Task: estimate the harmonic transition-state theory on rev-vdW-DF2 result for the elementary step CHCOH* + * → CCOH* + H* on Rh(211) (remark: this method missed its lab check on barriers).
Answer: 200 °C forward rate constant, log10(k/s⁻¹) 10.7, 300 °C forward rate constant, log10(k/s⁻¹) 11.2, 400 °C forward rate constant, log10(k/s⁻¹) 11.6, lg(k_rev/s⁻¹) at 300 °C, site-normalised, unit coverages 8.0 and log10 of the reactive sticking coefficient at 300 °C 0.0

Task: estimate the harmonic transition-state theory on optB88-vdW//rev-vdW-DF2 result for the Ru(C2H5) + O → Ru(C2H4) + OH reaction with all species adsorbed on Ru(10-11) (remark: the same calculation in rev-vdW-DF2 missed its lab check on barriers).
Answer: log10 of the forward rate constant in s⁻¹ at 200 °C, per site at unit coverages 2.2, log10 of the forward rate constant in s⁻¹ at 300 °C, per site at unit coverages 3.9, log10 of the forward rate constant in s⁻¹ at 400 °C, per site at unit coverages 5.1 and lg(k_rev/s⁻¹) at 300 °C, site-normalised, unit coverages 6.9

Q: What does harmonic transition-state theory on RPBE//rev-vdW-DF2 give for the MoOCl4 + B → MoOCl3 + BCl reaction with all species adsorbed on Mo(110) (remark: the barrier may be far too high, as the path may not begin at the reactant's lowest pose)?
A: The log10 of the forward rate constant in s⁻¹ at 200 °C, per site at unit coverages is 5.7, the log10 of the forward rate constant in s⁻¹ at 300 °C, per site at unit coverages is 7.0, the log10 of the forward rate constant in s⁻¹ at 400 °C, per site at unit coverages is 7.9 and the lg(k_rev/s⁻¹) at 300 °C, site-normalised, unit coverages is 2.4.

Q: What does harmonic transition-state theory on r2SCAN+rVV10//rev-vdW-DF2 give for the formation of surface-bound ethylcyclopentadienyl and SiH3 from adsorbed cyclo[C(CH2CH3)(SiH3)CHCHCHCH] on the Si termination of CoSi2(111) (remark: the same calculation in rev-vdW-DF2 missed its lab check on barriers)?
A: The 200 °C forward rate constant, log10(k/s⁻¹) is 5.3, the 300 °C forward rate constant, log10(k/s⁻¹) is 6.5, the 400 °C forward rate constant, log10(k/s⁻¹) is 7.4, the lg(k_rev/s⁻¹) at 300 °C, site-normalised, unit coverages is -7.0 and the log10 of the reactive sticking coefficient at 300 °C is -5.6.

Task: estimate the harmonic transition-state theory on RPBE//rev-vdW-DF2 result for the elementary step CHCH2OH* + * → CCH2OH* + H* on Ir(111).
Answer: 200 °C forward rate constant, log10(k/s⁻¹) 10.6, 300 °C forward rate constant, log10(k/s⁻¹) 11.0, 400 °C forward rate constant, log10(k/s⁻¹) 11.3 and lg(k_rev/s⁻¹) at 300 °C, site-normalised, unit coverages 3.6